Simulation summary

W7Cr6 (space group R-3m); HSE06 hybrid DFT (remark: doubtful: it includes the strain energy of another functional's geometry); E_form: 0.67 eV/atom